Computed values

| compound | symmetry | case | theory | remark | result | lab value |
|---|---|---|---|---|---|---|
| Y3Ga5O12 | Ia-3d | on the r2SCAN+rVV10 structure | r2SCAN | of the electrons alone, at long wavelengths | RI 1.96; birefringence Δn 0.000 | refractive index 1.93 (single crystal, at 633 nm) |
| 1T-ZrS2 | P-3m1 | on the r2SCAN+rVV10 structure | B3LYP | it relaxed far from the starting structure | theoretical band gap 2.09 eV | band gap 1.7 eV |